Calculated properties

ZnGaAsS [R3m, No. 160] by r2SCAN+rVV10 -> E_form -0.67 eV per atom
TlCuCd2Sb2S6 [I-42m, No. 121] by r2SCAN meta-GGA -> mean atomic volume 25.3 Å^3/atom